Simulation summary

compound	case	theory	remark	⁶⁷Zn quadrupole coupling C_Q (eQV_zz/h) [MHz]
amorphous InGaZnO4 cooled from the melt at 270 K/ps	Zn atom (bonded to 4 O; 2.36 Å from the defect) at interstitial H (charge +1; as a hydroxyl; nearest metals Zn at 2.4 Å, Zn at 2.5 Å, Zn at 2.6 Å, Ga at 2.6 Å and In at 2.6 Å)	LAK on r2SCAN geometries	such values missed their lab check; a learned potential made the glass	-27.7